Computed values

Calculations on an intact Si-O bond near the interface of HfO2/SiO2 on Si(110) (1.0 Å into the amorphous SiO2 from interface 1, the upper (110) face of Si against SiO2, total charge 0, reaction: among the atoms of Si-O + H2, a step that breaks H-H and forms O-H and Si-H) with HISS (remark: one path at one site in one model; may include a change elsewhere in the stack; not checked against measurements) yield a FS energy referenced to the separated reactants, neutral site and gas-phase H2 of 1.85 eV.
Calculations on a regular Al-O bond near the interface of Al2SiO5-covered GaN(0001) (1.1 Å into the amorphous Al2SiO5 from interface 2, the N face, (000-1), of GaN against Al2SiO5, total charge 0, reaction: Al-O + H2 → Al-H + H-O) with DFT-r2SCAN (remark: one path at one site in one model; the bonds that change differ from those named; the products have a lower arrangement; not checked against measurements) yield a FS energy referenced to the separated reactants, neutral site and gas-phase H2 of 2.15 eV.